Formula & Space group & System & Method & Remark & Result & measured \\
\hline
In$_2$Si$_2$S$_3$O$_3$ & P1 & -1% uniaxial strain along [001] & DFT-HSE06 & - & calculated bandgap energy 2.64 eV & - \\
Tl2HgSiSe4 & I-42m & +3% biaxial strain in the (100) plane, other dimensions held & DFT-PBEsol & - & ΔE vs. the undeformed cell 10.43 meV atom⁻¹; avg. in-plane stress (+ = tension) 1.977 GPa & - \\
Y2AuIn & P4/mmm & - & DFT-PBEsol & - & volume 24.0 Å³/atom & - \\
Bi$_2$OTe$_2$ & Cmc2$_1$ & - & mBEEF & - & calculated bandgap energy 0.89 eV & - \\
Ga$_2$SiS & I$\bar{4}$2d & +2% uniaxial strain along [100] & DD-RSH-CAM & doubtful: the step to a band edge, which was taken from another method's bands, may not hold here & calculated bandgap energy 2.03 eV & - \\
BeTe & F$\bar{4}$3m & +0.5% biaxial strain in the (111) plane & TM & - & calculated lowest direct bandgap 3.675 eV & unstrained BeTe (zinc blende, F-43m): smallest direct gap 4.1 eV (300 K, optical reflection) \\
Fe$_3$GaAl$_2$ & P4/mmm & -3.6% biaxial strain in the (001) plane & PBEsol+SOC & - & density of states within about 0.2 eV of the Fermi energy 1.081 states/eV per atom; largest atomic spin magnetic moment 0.784 μ_B; highest atom-resolved orbital moment m$_L$ in absolute value 0.037 μ_B & - \\
Sc$_2$IrSn & P4/mmm & - & DFT-r2SCAN & - & (ρλ)_c 12.71 10⁻¹⁶ Ω m² & - \\
CdGe$_2$Br$_6$ & C2/m & - & r2SCAN+rVV10 & - & electron band mass 0.49 m_0 & - \\
ScBiO4 & C2/c & - & DFT-HSE06 & - & volume 11.9 Å³/atom & - \\
TlNbO$_3$ & R3m & - & DFT-PBEsol & - & largest normal-mode wavenumber at the simulation cell's Brillouin-zone center 842.2 cm-1 & - \\
NbRuIrCo & Pmmm & - & DFT-PBEsol & - & volume 13.6 Å³/atom & - \\